| Formula | Case | Functional | Remark | Result |
|---|---|---|---|---|
| MgZnO$_{2}$ (Pmc2₁) with 12.5% Ga substitution for Mg (2.6×10²¹ cm⁻³) | atomically ordered alloy, neutral dopants on a regular lattice, r2SCAN cell of the dopant-free crystal, SOC off | r²SCAN | not checked against measurements | E$_{V}$(doped) − E$_{V}$(undoped) with the host cores aligned -0.087 eV; unfolded spectral weight of the valence band maximum 97 %; Ga-projected weight of the valence-band edge 0.5 %; change in CBM energy due to doping, with the host atom cores as reference -0.313 eV; Bloch character retained by the conduction band edge 96 %; fraction of the conduction band edge state on gallium 6.4 % |
| Pb-doped Si (Fd-3m, 3.9×10²⁰ cm⁻³, 0.781 at.% substitutional Pb) | neutral dopants on a regular lattice, r2SCAN cell of the dopant-free crystal, SOC off | TASK on r2SCAN geometries | not checked against measurements | E$_{V}$(doped) − E$_{V}$(undoped) with the host cores aligned 0.041 eV; unfolded spectral weight of the valence band maximum 96 %; Pb-projected weight of the valence-band edge 3.3 %; change in CBM energy due to doping, with the host atom cores as reference -0.005 eV; Bloch character retained by the conduction band edge 98 %; fraction of the conduction band edge state on lead 1.3 % |
| niobium-doped rutile GeO$_{2}$ (P42/mnm), 6.25% Ge-site substitution, 2.2×10²¹ cm⁻³ | neutral dopants on a regular lattice, r2SCAN cell of the dopant-free crystal, SOC off | LAK on r2SCAN geometries | not checked against measurements | E$_{V}$(doped) − E$_{V}$(undoped) with the host cores aligned -0.032 eV; unfolded spectral weight of the valence band maximum 99 %; Nb-projected weight of the valence-band edge 0.1 %; energy of the minority-spin valence band edge relative to the majority-spin edge -0.002 eV; change in CBM energy due to doping, with the host atom cores as reference 0.303 eV; Bloch character retained by the conduction band edge 90 % |
| Zn2SnO4 (P4122) with F on 3.12% of the O sites (1.5×10²¹ cm⁻³) | periodic array of neutral dopants, site beside 3 Zn and 1 Sn, at the undoped r2SCAN lattice, site symmetry 1, no spin-orbit coupling | HSE06 on r2SCAN geometries | not checked against measurements; another form is close in energy, and other methods may prefer it | E$_{V}$(doped) − E$_{V}$(undoped) with the host cores aligned -0.045 eV; unfolded spectral weight of the valence band maximum 92 %; F-projected weight of the valence-band edge 0.0 %; change in CBM energy due to doping, with the host atom cores as reference -0.262 eV; Bloch character retained by the conduction band edge 99 %; fraction of the conduction band edge state on fluorine 0.8 % |
| InAs (F-43m) with Sn replacing 3.12% of the As atoms (5.6×10²⁰ cm⁻³) | without spin-orbit coupling, r2SCAN+rVV10 cell size and shape kept as before doping, periodically spaced neutral dopants | r²SCAN | not checked against measurements | E$_{V}$(doped) − E$_{V}$(undoped) with the host cores aligned 0.191 eV; unfolded spectral weight of the valence band maximum 81 %; Sn-projected weight of the valence-band edge 12 %; change in CBM energy due to doping, with the host atom cores as reference 0.096 eV; Bloch character retained by the conduction band edge 97 %; fraction of the conduction band edge state on tin 1.1 % |
| α-Ga2O3 (R-3c) with Nb on 1.56% of the Ga sites (6.5×10²⁰ cm⁻³) | periodic array of neutral dopants, at the undoped r2SCAN lattice, no spin-orbit coupling | TASK on r2SCAN geometries | not checked against measurements | E$_{V}$(doped) − E$_{V}$(undoped) with the host cores aligned -0.015 eV; unfolded spectral weight of the valence band maximum 98 %; Nb-projected weight of the valence-band edge 0.1 %; energy of the minority-spin valence band edge relative to the majority-spin edge 0.002 eV; change in CBM energy due to doping, with the host atom cores as reference 0.053 eV; Bloch character retained by the conduction band edge 98 % |
| MgZnO2 (Pmc21) with H on 3.12% of the O sites (1.3×10²¹ cm⁻³) | ordered alloy, periodic array of neutral dopants, site beside 2 Mg and 2 Zn, at the undoped r2SCAN lattice, site symmetry m, no spin-orbit coupling | TASK on r2SCAN geometries | not checked against measurements; another form is close in energy, and other methods may prefer it | E$_{V}$(doped) − E$_{V}$(undoped) with the host cores aligned -0.049 eV; unfolded spectral weight of the valence band maximum 87 %; H-projected weight of the valence-band edge 0.0 %; change in CBM energy due to doping, with the host atom cores as reference 0.091 eV; Bloch character retained by the conduction band edge 96 %; fraction of the conduction band edge state on hydrogen 2.3 % |
| R3m InGaZnO$_{4}$ with Y substituted for 6.25% of the Zn atoms (7.7×10²⁰ cm⁻³) | Ga and Zn on separate crystal planes, periodically arranged neutral dopants, cell fixed to the undoped r2SCAN one, spin-orbit interaction omitted | LAK on r2SCAN geometries | not checked against measurements | E$_{V}$(doped) − E$_{V}$(undoped) with the host cores aligned -0.080 eV; unfolded spectral weight of the valence band maximum 87 %; Y-projected weight of the valence-band edge 0.3 %; change in CBM energy due to doping, with the host atom cores as reference 0.013 eV; Bloch character retained by the conduction band edge 98 %; fraction of the conduction band edge state on yttrium 0.8 % |